First-principles data

At the DD-PBE0 on HSE06 geometries level, a Rh interstitial defect in wurtzite GaN (charge +2, spin 1/2, about Cs symmetry, nucleus: Ga with 4 N at 1.92 to 1.96 Å, 3.88 Å from the atom with the most spin) shows a ⁶⁹Ga quadrupole coupling constant of 12.1 MHz and an integrated spin magnetization in the atom's Voronoi volume of 0.009 electrons.